When a neutral Pd-on-Al antisite in FePd6Al in P4/mmm (32-atom cell) is calculated with SCAN+rVV10, the density of states within about 0.4 eV of the Fermi energy is 0.750 states/eV per atom, the spin polarisation of the electronic states near the Fermi level is -23.65 %, the total magnetic moment per cell is 18.75 Bohr magnetons and the largest local magnetic moment (spin contribution) is 3.494 Bohr magnetons.
When a neutral Bi-on-Mg antisite in Mg4Bi3 in I-43d (28-atom cell) is calculated with HSE, the density of states within about 0.4 eV of the Fermi energy is 0.419 states/eV per atom.
We ran GGA-PBEsol on a Sn-on-Ta substitution (SnTa) (6-fold site) in C3Ta4Zr in P6_3/mmc (4.17% Sn) and found that its density of states within about 0.4 eV of the Fermi energy is 0.498 states/eV per atom.
We ran optPBE-vdW on HfV3O8 in Pmmm and found that its density of states within about 0.4 eV of the Fermi energy is 0.554 states/eV per atom, its spin polarisation of the electronic states near the Fermi level is 97.46 % and its largest local magnetic moment (spin contribution) is 1.104 Bohr magnetons.